Compound, Theory, Remark, Result
Bi(0001)/NbO(110) (niobium monoxide type), r2SCAN+rVV10, -, work of separation W_sep 1.60 J/m²; contact angle 0 degrees; interfacial distance 1.75 Å
F-43m SiC(111)B covered by P6₃/mmc MoS₂(0001), r2SCAN+rVV10, -, work of separation W_sep 0.72 J/m²; shortest interatomic distance across the interface 2.28 Å; interfacial dipole energy -0.28 eV
F-43m CdS(100) covered by R-3m HgIn(11-20), r2SCAN+rVV10, -, shortest interatomic distance across the interface 2.59 Å; interfacial dipole energy -0.24 eV
bilayer YCl3, r2SCAN+rVV10, this method failed a lab check: normal stiffness, perpendicular interlayer spring constant per unit area (k_⊥) 33.4 GPa/nm
2D heterostructure phosphorene/GeI₂, r2SCAN+rVV10 with HSE06 band edges, -, E_c(phosphorene) - E_c(GeI₂) -0.226 eV
CuC₆N₆H₄O₂ (2L), r2SCAN+rVV10, this method failed a lab check: normal stiffness, perpendicular interlayer spring constant per unit area (k_⊥) 70.7 GPa/nm
F-43m ZnTe(100) covered by P4/mmm CoPt(001), r2SCAN+rVV10, -, shortest interatomic distance across the interface 2.51 Å; interfacial dipole energy -0.55 eV
a-Y₀.₇Ca₀.₃O₁.₃₅/GaN insulator-semiconductor interface, DFT (r2SCAN), a learned potential made the glass, insulator mass density ρ 4.286 g/cm³; optical permittivity of the dielectric 3.585
Im-3m K(110) on Cm B4C(010), r2SCAN+rVV10 with HSE06 band edges, this method failed a lab check: a barrier's change between two metals on one substrate, φ_Bn 2.21 eV; φ_Bp 1.58 eV
P6₃/mmc BaAgSb(0001) covered by R-3m Y₂C(0001), r2SCAN+rVV10 with HSE06 band edges, this method failed a lab check: a barrier's change between two metals on one substrate, φ_Bn 0.78 eV; φ_Bp -0.42 eV
H-terminated diamond(111) with a Ti₂N overlayer, r2SCAN with HSE06 band edges, this method failed its lab check, φ_Bn 4.77 eV; φ_Bp 0.53 eV
PtTeS on CdPSe3, r2SCAN+rVV10 with HSE06 band edges, -, E_c(PtTeS) - E_c(CdPSe₃) -1.262 eV
Si(110) with an Ir₂Si overlayer, DFT (r2SCAN), -, interfacial energy γ -0.16 J/m²
P-3m1 BaMg₂P₂(0001) covered by I4/mcm Cr₅B₃(112), r2SCAN+rVV10, this method failed a lab check: work of separation, work of separation W_sep 2.40 J/m²
Pnma LaScO₃(100) covered by R-3c Zr₃O(10-11), r2SCAN+rVV10, -, shortest interatomic distance across the interface 2.08 Å; interfacial dipole energy 1.14 eV
Sb(0001)/TiAl-terminated Ti₃AlC(001) (antiperovskite type), r2SCAN+rVV10, -, interfacial distance 2.26 Å